First-principles data

LDA run on NbZrO4 (P-4m2) finished: density of states within about 0.2 eV of the Fermi level = 0.632 states/eV per atom